r²SCAN+rVV10 with HSE06 band edges predicts that I41/amd TiO2(112) on F-43m SiGe(110) has a valence-band edge of TiO2 above that of SiGe of -3.29 eV and a conduction-band edge of TiO2 above that of SiGe of -0.71 eV.
r²SCAN+rVV10 with HSE06 band edges gives B2O3(01-11) on top of ZrCoBi(110) a valence-band edge of B2O3 above that of ZrCoBi of -4.74 eV and a conduction-band edge of B2O3 above that of ZrCoBi of 2.47 eV.
HSE06 predicts that AgGaTe2(103) on top of AgInSe2(103), coincidence cell 3 (remark: not checked against measurements) has a valence-band edge of AgGaTe2 above that of AgInSe2 of 0.57 eV and a conduction-band edge of AgGaTe2 above that of AgInSe2 of 0.74 eV.
r²SCAN+rVV10 with HSE06 band edges predicts that CaSe(100) on top of InGaO3(11-20) has a valence-band edge of CaSe above that of InGaO3 of 1.89 eV and a conduction-band edge of CaSe above that of InGaO3 of 1.44 eV.